Calculated properties

| compound | space group | case | theory | remark | result |
|---|---|---|---|---|---|
| Ir8 Mg5 Nb2 Pb1 | Cmmm | middle dopant pair | hybrid DFT (HSE06) | doubtful: it includes the strain energy of another functional's geometry | E(pair) − E(isolated defects) 0.720 eV |
| tetragonal barium molybdate | - | Sn substitutional on Mo (SnMo), 1-in-8 replacement | TASK | - | net spin magnetisation per cell 2.042 Bohr magnetons; highest spin magnetic moment among all atomic sites 0.389 Bohr magnetons |
| Cd3Zn2Te5 | I-4m2 | (100) surface, 8.9 Å film | DFT (r2SCAN) | - | γ_surf 0.27 J/m² |
| Cl2 I4 Rb2 Zr1 | C2/m | (001) surface, 19.2 Å thin film | sX-LDA | doubtful: it includes the strain energy of another functional's geometry | γ_surf 0.09 J/m² |
| ordered PbSe₀.₅Te₀.₅ | P4/mmm | Br substitutional on Se (BrSe) (site 1 of 2), 1-in-6 replacement | DFT (r2SCAN) | - | calculated energy gap between occupied and unoccupied states 0.000 eV |
| Ag3 S8 Zr3 | R-3m | - | DFT (r2SCAN) | - | average DOS within approximately ±0.4 eV of the Fermi level 0.279 states/eV per atom |
| YbOBr (ytterbium oxybromide) | P4/nmm | ultrathin sheet, 2-layer-thick film | HSE06+D3(BJ) | - | calculated band gap Eg 0.00 eV |
| Bi2 Ga1 Si1 Sn2 | Pm | - | hybrid DFT (HSE06) | - | volume per atom 25.7 Å³ per atom |
| Bi1 Ge1 Sc2 Te2 Y2 | P2/m | - | hybrid DFT (HSE06) | - | average DOS within approximately ±0.4 eV of the Fermi level 0.287 states/eV per atom; G_Hill 40.06 GPa; Young's modulus (Voigt–Reuss–Hill average) 99.54 GPa; E_mix (ref. Sc₄GeBiTe₂ and Y₄GeBiTe₂, both P2/m) 40.21 meV/atom; ν_VRH 0.242; isotropic aggregate VP 4.368 km s⁻¹ |
| Ga3 Ir2 Pd1 | P4/mmm | - | PET-OMat-S (machine-learned potential) | without LO-TO splitting | highest Γ-point phonon frequency 239 cm^-1 |
| In6 Y1 Zr5 | Immm | (001) surface, 20.0 Å thin film | DFT-PBEsol | - | WF 3.95 eV |
| N3 Sc1 Y2 | Immm | (010) surface, 9.5 Å thin film | MS-PBEl | doubtful: it includes the strain energy of another functional's geometry | γ_surf 0.97 J/m² |
| Ag1 Cu2 P1 S4 | Pmn2₁ | Pd substitutional on Cu (PdCu), 1-in-8 replacement | HISS | doubtful | calculated largest spacing between adjacent energy levels near the Fermi level 2.072 eV |
| rhombohedral LaGaO3 | R-3c | Eu substituting for La, 1 in 8 | DFT (r2SCAN) | doubtful: the run may have ended in a false, metastable or unconverged electronic or spin state | highest spin magnetic moment among all atomic sites 6.123 Bohr magnetons |
| Co1 Si1 Zr1 | P2₁/m | - | MACE-MPA-0 (machine-learned potential) | - | frequency of the lowest Γ-point optical mode (negative values denote imaginary frequencies) 98.01 cm^-1 |
| CsK3Hf4Te8 | R3m | - | HISS | - | calculated band gap Eg 0.00 eV |
| B5PAs2Sb2 | Imm2 | - | DFT (r2SCAN) | - | unit cell dimension a 3.474 Å; b 3.476 Å; c-axis lattice parameter 24.73 Å; crystal density 5.321 g cm⁻³; average distance from each atom to its closest neighbor 2.102 Å; minimum nearest-neighbour distance 2.038 Å |
| Hf1 Mg3 Ni4 | P4/mmm | (110) surface, 4.3 Å thin film | HISS | - | calculated band gap Eg 0.00 eV |
| As2 Ga1 In5 Sb4 | C2 | (100) surface, 6.7 Å thin film | r²SCAN+D3(BJ)-ATM | - | γ_surf 0.60 J/m² |
| Mg1 Se3 Te1 Zn3 | P3m1 | - | DFT (r2SCAN) | - | average electron effective mass 0.15 m_e |
| Co4 Fe1 | I4/m | (110) surface, 13.2 Å thin film | r²SCAN+rVV10 | - | net spin moment 2.11 μ_B/atom |
| LaCrOSe2 | C2/m | (010) surface, 5.8 Å film | r²SCAN+rVV10 | - | net spin moment 0.73 μ_B/atom |
| Ag3 Au8 | C2/m | (100) surface, 8.8 Å thin film | PET-OMat-S (machine-learned potential) | - | γ_surf 0.89 J/m² |
| Hf1 Mg1 Pd2 | Fm-3m | - | DFT-PBEsol | - | average DOS within approximately ±0.4 eV of the Fermi level 0.595 states/eV per atom |
| Zr3Rh2PdAl3 | P-62m | - | rev-vdW-DF2 | - | calculated band gap Eg 0.00 eV |
| Cd1 Ga2 O6 Sn1 | C2/c | - | hybrid DFT (HSE06) | - | formation energy per atom -1.66 eV per atom |
| In5AlAs6 | P31m | (10-10) surface, 6.4 Å film | mTASK | - | calculated band gap Eg 1.97 eV |
| Au2 Bi1 In2 | Cmc2₁ | (100) surface, 8.6 Å thin film | r²SCAN+SOC | - | average DOS within approximately ±0.2 eV of the Fermi level 0.391 states/eV per atom |
| Co1 Fe6 Mn1 | I4/mmm | Ru substitutional on Fe (RuFe) (next to 8 Fe), 1-in-24 replacement | GAM | - | average DOS within approximately ±0.4 eV of the Fermi level 0.883 states/eV per atom; spin polarisation of the electronic states near the Fermi level -34.42 %; net spin magnetisation per cell 80.66 Bohr magnetons; highest spin magnetic moment among all atomic sites 2.930 Bohr magnetons |
| As1 Bi1 P1 Sb1 | P1 | - | hybrid DFT (HSE06) | doubtful: it includes the strain energy of another functional's geometry | formation energy per atom 0.06 eV per atom |
| Ta1 Ti2 | P2₁/m | Hf substitutional on Ti (HfTi) (site 1 of 8), 1-in-32 replacement | SG4 | doubtful: it includes the strain energy of another functional's geometry | substitution energy E_sub 0.13 eV |
| Ge1 Si5 Ti3 | C2 | - | vdW-DF-cx | doubtful: it includes the strain energy of another functional's geometry | formation energy per atom -0.59 eV per atom |